Computed values

We ran DFT-PBEsol on monoclinic Ca4PCl5 [No. 12] (+2% strain applied along the [100] axis) (remark: without LO-TO splitting) and found that its ω_max(Γ) is 292 1/cm.
We ran DFT (LDA) on cubic Li3VTe4 [No. 215] (remark: without LO-TO splitting) and found that its ω_max(Γ) is 416 1/cm.
We ran DFT-r2SCAN on cubic MnFe2Si [No. 225] (+0.75% strain applied along the [001] axis) (remark: without LO-TO splitting) and found that its ω_max(Γ) is 350 1/cm.
When trigonal NaBaLaBr6 [No. 143] is calculated with DFT-PBEsol (remark: without LO-TO splitting), the ω_max(Γ) is 142 1/cm.